Calculated properties

4L-MoS₂ in the AbA/CaC/BcB/CbC configuration, stacking written from the bottom layer up, anion sites capitalized; optB86b-vdW (remark: not checked against measurements); valence band edge E_v relative to the vacuum above the top surface -5.478 eV; conduction band edge E_c relative to the vacuum level on the upper side -4.482 eV
gas-phase reaction Si(allyl)F3 → SiF3 + allyl; CCSD(T)//PBE0-D3(BJ) (remark: not checked against measurements; the program warned about an electronic state); bond dissociation enthalpy at 298 K 354.7 kJ/mol
Al,Ga-codoped polar orthorhombic (Pca2_1) ZrO₂ with Al on 3.12% and Ga on 3.12% of the cation sites and compensating vacancies on 1.56% of the O sites, σ = 0, Zr₃₀AlGaO₆₃ SQS (one configuration), monodomain, direction 1 = longest axis, direction 3 = +P defined from the fluorite structure; HSE06 hybrid DFT (remark: not checked against measurements); elastic stiffness coefficient c11 (Voigt notation) 298 GPa; elastic stiffness coefficient c22 (Voigt notation) 387 GPa; elastic stiffness coefficient c33 (Voigt notation) 398 GPa; elastic stiffness coefficient c23 (Voigt notation) 132 GPa; elastic stiffness coefficient c13 (Voigt notation) 89 GPa; elastic stiffness coefficient c12 (Voigt notation) 116 GPa
diamond (C), substitutional Ni dopant (Ni_C), N↑ − N↓ equivalent to 3 μB at q = -1 and 2 μB at q = -2; HISS (remark: such barriers missed their lab check, and real ones can be far lower); E_b (Marcus), electron capture, q = -1 0.78 eV
wz-AlN with a cation-site Gd concentration of 8.33%, (0001) film, -2% biaxial strain, Al₄₄Gd₄N₄₈ SQS cell, homogeneous polarization switching via the h-BN-like structure; DFT-LDA; spontaneous polarisation along c, taken as half the switched charge 138.8 μC/cm2
gaseous Pt(C2H4)(CO)3, name: tricarbonyl(ethylene)platinum; ωB97M-V//ωB97X-D3(BJ); E(cation//cation) − E(cation//neutral) -0.88 eV
Al(111) with 0.9 Br/nm² on the terrace, etch step *AlBr2 + *Br → AlBr3(g) (the Al is an adatom, and takes Br from the terrace), 1.10 nm² surface cell; r²SCAN+rVV10; r(Al-Br) at the TS, bond formed 3.25 Å; Al-Br distance at the transition state, a bond that the reaction breaks, shorter of two 2.44 Å; Al–Br distance at the saddle point, longer of two bonds broken by the reaction 4.07 Å; ω_imag at the TS, lower bound on its absolute value 98 cm⁻¹
bare (111)-oriented copper surface, Cl atom (bonded to Mo) of intact adsorbed MoCl5, areal coverage of 1.14 per square nanometer; RPBE ΔSCF on r²SCAN+rVV10 geometries (remark: not checked against measurements; a charge-transfer final state, so the main line may lie higher; may include a change of magnetic state); chemical shift of the chlorine 2p3/2 binding energy relative to chlorine bonded to hydrogen in HCl vapour, corrected by adding the work function of the adsorbate-free surface -5.40 eV
gas-phase reaction AuMe3(PMe3) + H2O → AuMe2(OH)(PMe3) + CH4; transition-state theory on ωB97M(2)//PBE0-D3(BJ) (remark: not checked against measurements; the barrier from the reactants' complex may be much higher); log10 of the pseudo-first-order rate coefficient (s⁻¹) at 200 °C under 100 Pa of the co-reactant -12.3; log10 of the pseudo-first-order rate coefficient (s⁻¹) at 300 °C under 100 Pa of the co-reactant -9.7; log10 of the pseudo-first-order rate coefficient (s⁻¹) at 400 °C under 100 Pa of the co-reactant -7.8
amorphous SiO2 with 4.1 OH per nm², band of the antisymmetric C-H stretch of CH2 bonded to C and N (2 modes per cell) at the reacting site before the step O-H* + O-Hf(NEtMe)3* → (O)2Hf(NEtMe)2* + HNEtMe (earlier: Hf(NEtMe)4 binds at O-H and loses NEtMe as HNEtMe), 1.5 nm² cell; DFT (PBEsol) (remark: such values missed their lab check in r2SCAN+rVV10; one small patch, and a learned potential made the glass); harmonic freq. (intensity-weighted avg.) 2900 cm⁻¹
8-cation-layer free-standing (100) slab of NaCl-type MgO (Fm-3m), (2×2) cell, NH-for-O substitution at a coverage of 2 per 35 Å² on each side; r²SCAN on r²SCAN+rVV10 geometries (remark: not checked against measurements; sensitive to the arrangement of H); unsigned vacuum potential jump ΔV_vac between opposite faces 0.00 eV
NH₃-assisted Ga-N hydrolysis step in aqueous etching of GaN (modeled by the Ga(OH)₂(H₂O)-NHGa(OH)₂(H₂O) cluster), microsolvated by 3 additional H2O, c(etchant) = 1 mol/L, bond hydrolysis; PBE0-D3(BJ)/SMD//B3LYP-D4 (remark: this method missed its lab check; the change with temperature is unreliable; the metal has fewer neighbors than in many solids, so may react far more easily than its film; the metal may hold too few waters; ωB97M-V's barriers on metals are below measured ones; forms with a further bridge, which can be much lower, were left out); lg(k/s⁻¹) per bond from Eyring theory at 80 °C and c(etchant) = 1 mol/L 2.8